First-principles data

crystal  symmetry  system  method  result
Ba₂₄SbN₇F₂₄  Cm  -  r2SCANh  theoretical band-gap energy 2.02 eV
Ca6MgGa5  Cmmm  -  r2SCAN  density 3.38 g/cm3; signed distance to the hull of all other phases (positive above) 58 meV atom⁻¹; cohesive energy of the solid 2.79 eV atom⁻¹; DOS at the Fermi level 0.47 per eV per atom
TaVO₄  Cmmm  -  r2SCAN  K_0 227 GPa
AgTiIO₆  P312  -  HSE06  theoretical minimum direct band gap 2.23 eV
Zn₃Se₂S  Cc  -  r2SCAN+rVV10  density 5.00 g/cm3; signed distance to the hull of all other phases (positive above) 5 meV atom⁻¹; cohesive energy of the solid 3.13 eV atom⁻¹
Sc₁₈Sn₄N₁₇  R-3m  -  r2SCAN+rVV10  signed distance to the hull of all other phases (positive above) 29 meV atom⁻¹; cohesive energy of the solid 6.37 eV atom⁻¹; DOS at the Fermi level 0.17 per eV per atom
Sr₂MgN₂  I4/mmm  -  r2SCAN+rVV10  density 3.79 g/cm3; signed distance to the hull of all other phases (positive above) 145 meV atom⁻¹; cohesive energy of the solid 3.74 eV atom⁻¹
(0001) ScMg₂Rh₃ surface  P-3m1  -  r2SCAN  E_vac − E_F 4.19 eV
(001) RuPt surface  P4/mmm  -  RPA, on RPBE's structures  E_ads(H) from the RPA -0.60 eV; adsorption energy of CO in the random phase approximation -1.61 eV; ΔE_H* − ΔE_CO* at the RPA level 1.02 eV
Sr₂Cu(AsO₄)₂  C2/m  -  PBEsol  shear modulus μ 17 GPa; E-modulus 45 GPa
Li₄NiSn₄O₁₂  Pc  -  r2SCAN  K_0 107 GPa
Sc₂SnS₄  Pnma  -  r2SCAN  volume 21.6 A^3/atom
TiMnSn₄  P6₂22  -  r2SCAN  net spin moment 0.50 Bohr magnetons per atom
Ag₂InAlTe₄  I-4  -  r2SCAN+rVV10  net spin moment 0.00 Bohr magnetons per atom
(02-21) La₃Ni₄ surface  R-3  spin-unpolarized  r2SCAN  surface energy σ 0.90 J m-2
(100) Ta₄Rh₉Pt₇ surface  Pm  -  r2SCAN  surface energy σ 2.37 J m-2
Tm₂Ni₃Si₅  Ibam  -  r2SCAN  density 7.49 g/cm3; signed distance to the hull of all other phases (positive above) -12 meV atom⁻¹; DOS at the Fermi level 0.25 per eV per atom
NbO(PO₄) (niobyl phosphate)  P4/n  -  HSE06  theoretical minimum direct band gap 5.12 eV
Cd₂Cr₃IrS₈  P4₃32  -  r2SCAN  largest site-resolved magnetic moment 2.79 Bohr magnetons; saturation magnetization 0.39 T; lowest energy among non-FM spin configurations, referenced to FM 3 meV per magnetic atom
(110) CaCuSbS₃ surface  Pmn2₁  slab: large  the study of adsorption in HSE06+D4 (starting from r2SCAN+rVV10's structures)  CO adsorption energy (HSE06+D4) -0.91 eV
Mg₂CdTe₃  P4₂/mnm  -  HSE06  theoretical band-gap energy 2.78 eV
La2HfO5  C2/c  -  HSE06  theoretical minimum direct band gap 4.92 eV; density 7.34 g/cm3
CsRbNi₁₂In₁₄  P-3m1  -  r2SCAN+rVV10  equilibrium crystal shape (ECS) elongation 1; flatness of the minimum-surface-energy crystal shape 9.72; surface area fraction of the dominant form on the equilibrium crystal shape 84 %; mean surface energy of the equilibrium morphology 0.29 J m-2; Wadell sphericity of the Wulff polyhedron 0.44
DyInS2  R-3m  interstitial H  the study of a defect (r2SCAN+rVV10, against HSE06's band edges)  defect formation energy at mid-gap under the most favorable growth conditions 1.40 eV; defect formation energy of interstitial hydrogen in the +1 charge state for E_F at the top of the valence band 1.31 eV
HfTa₃N₆  P2₁/m  -  r2SCAN  net spin moment 0.00 Bohr magnetons per atom
α-Y2Si2O7  P-1  (001) surface  r2SCAN  surface energy σ 0.93 J m-2
Sr2CdWO6  P21/c  (010) surface  r2SCAN+rVV10  ionization energy 6.18 eV
Si₅C₅H₂  P-3m1  -  r2SCAN+rVV10  net spin moment 0.00 Bohr magnetons per atom
Ba₃AgWO₆F  P2₁  -  r2SCAN  net spin moment 0.00 Bohr magnetons per atom
(100) Y₃Pt₄Al₇ surface  C2/m  -  r2SCAN  E_vac − E_F 3.50 eV
LaBiAl2O6  Cmc21  -  r2SCAN  shear modulus μ 108 GPa; E-modulus 266 GPa
Mg2C3  C2/m  -  r2SCAN  vertical energy gap from the conduction band edge to the next band up 0.63 eV; minimum splitting between the top two valence bands near the VBM 0.39 eV; m_h* along the lightest direction 0.59 m0; highest hole effective mass in any crystal direction 4.14 m0; splitting between the spin-up and spin-down valence band maxima 0.00 eV; VB1–VB2 splitting at the VBM 0.94 eV